DFT results

the gas-phase dissociative electron attachment e⁻ + MgH(NH2) → Mg(NH2) + H⁻ by PBE0-D3(BJ)//ωB97X-D3(BJ) (remark: not checked against measurements) -> thermochemical threshold energy at 0 K 2.22 eV
gas-phase reaction NbF5 → NbF4 + F by a collision-limit estimate on PBE0-D3(BJ) with Lindemann falloff (remark: not checked against measurements) -> log10 of an upper bound on the rate constant in s⁻¹ (300 °C, in 100 Pa of N2) -28.0
aqueous-phase [Hf(C3H4O3)(OH)2(H2O)3], pentagonal bipyramidal, singlet, ligand bound by 1 alcohol O and 1 carboxyl O; ligand, in any protonation state: L-lactate by ωB97M-V/SMD//B3LYP-D4 with no outer waters -> intrinsic atomic orbital charge on Hf 1.69 e, intrinsic atomic orbital charge on the L-lactate ligand -1.23 e, mean intrinsic atomic orbital charge per water ligand 0.18 e, mean intrinsic atomic orbital charge per hydroxide ligand -0.50 e, intrinsic atomic orbital charge on the most positive H 0.439 e
reaction Ni(acac)2* → Ni(CH3C(O)CHC(CH2)O)(acac)* + H* on Si-terminated NiSi2(111), acac: acetylacetonate by optB88-vdW//rev-vdW-DF2 (remark: this method puts whole depositions too far uphill) -> reaction energy (each species adsorbed separately) -1.07 eV
[Fe(NH3)2(OH)(H2O)3]2+ in water, octahedral, sextet by ωB97M-V/SMD//B3LYP-D4 with no outer waters -> Wiberg bond order from Fe to ammonia 0.29, Wiberg bond order from Fe to hydroxide 0.69, lowest Wiberg bond order from Fe to water 0.15, highest Wiberg bond order from Fe to water 0.19
Cu, substitutional Cr neighboring a vacancy, in the lowest form on its migration path by RPBE -> local moment on the solute 3.4 μB, change in the total moment from the defect 4.3 μB
Cl-terminated Si(001)-2×1 (except at the reaction site), reaction GeH2(g) → GeH2* (addition to dangling bonds; the Ge atom bridges the two sites) at the two atoms of one dimer (bare Si and bare Si), 2.36 nm² cell by r2SCAN+rVV10 (remark: this method missed its lab check on barriers; no saddle was found) -> activation barrier (from the start of the path) 0.00 eV
monoclinic Ga2O3, Te incorporated on the O sublattice, charge 0, on the O site with 3 Ga at 1.84 to 1.94 Å by r2SCAN -> Bader charge of O (one atom 3.1 Å from the defect's centre) -1.30 e, Bader charge of O (mean over 2 atoms 3.2 Å from the defect's centre) -1.30 e, Bader charge of Ga (one atom 3.2 Å from the defect's centre) 1.99 e, Bader charge of O (one atom 3.3 Å from the defect's centre) -1.28 e, Bader charge of O (one atom 4.3 Å from the defect's centre) -1.31 e
O-transfer step from adsorbed MoOBr to the Mo(111) surface, MoOBr* → MoBr* + O* by rev-vdW-DF2 (remark: this method missed its lab check) -> activation barrier from the adsorbed reactant 0.76 eV
β-Ga2O3 (space group C2/m) doped with 1.6×10²¹ cm⁻³ Si (4.17% substitution on the Ga sublattice), periodic array of neutral dopants, site beside 4 O, at the undoped r2SCAN lattice, site symmetry m, no spin-orbit coupling by LAK on r2SCAN geometries (remark: not checked against measurements) -> dopant scattering potential for electrons (rms matrix element times cell volume, between states 0.67 Å⁻¹ apart and 1.21 eV from the band edge) 35 eV Å³
gaseous C6H5Br, name: bromobenzene by binary-encounter-Bethe (BEB) theory on Hartree-Fock orbitals with an ωB97M-V threshold (remark: not checked against measurements) -> peak total electron-impact ionization cross section 15.9 Å², electron energy at the peak of the ionization cross section 72 eV
RuH(PF3)2 adsorbed on the Ru(0001) surface by optB88-vdW//rev-vdW-DF2 (remark: the same calculation in rev-vdW-DF2 missed its lab check; a bond is so stretched that an adsorbate may be little more than its pieces; a ligand is bound by another atom than usual; some starts fell apart, so it may be short-lived) -> formation energy (against Ru(s), HF(g), PH3(g) and H2(g)) -5.29 eV
TiN(001)/a-HfO2/TiN(001) (+5.2 O/nm²), Hf atom (bonded to 6 O at 1.98 to 2.21 Å; 2.1 Å from the defect's centre; 5.4 Å into the amorphous HfO2 from the electrode's outer plane) at an O vacancy (4.2 Å into the amorphous HfO2 from the electrode's outer plane) in a stack by r2SCAN (remark: one small model of the interface; the stack has a lower, rebuilt form; includes a wider rearrangement of the stack) -> Bader charge of Hf (ground state) 2.71 e, gain of electrons on the atom with a core hole (in the bands within about 1 eV of the Fermi level) 0.25
gas-phase reaction NCl3 → NCl2 + Cl by r2SCAN-D4//PBE0-D3(BJ) (remark: not checked against measurements) -> bond dissociation enthalpy at 298 K 129.8 kJ/mol
the reaction cyclo[C(CH2CH3)CH2CH2CHCH]* → EtCpH* + H* on Co/Si-terminated CoSi2(110), EtCpH: 1-ethylcyclopentadiene by harmonic transition-state theory on optB88-vdW//rev-vdW-DF2 (remark: the same calculation in rev-vdW-DF2 missed its lab check on barriers) -> log10 of the forward rate constant in s⁻¹ (200 °C) 5.1, log10 of the forward rate constant in s⁻¹ (300 °C) 6.4, log10 of the forward rate constant in s⁻¹ (400 °C) 7.3, log10 of the backward rate constant in s⁻¹ (300 °C, per site at unit coverages) 6.3
θ-Al2O3 (C2/m), vacancy of Al, in its lowest form at each charge by r2SCAN (remark: not checked against measurements) -> relaxation volume (charge -2, Fermi level at the valence band top) -1.8 Å³, relaxation volume (charge -2, Fermi level at the conduction band bottom) -16.1 Å³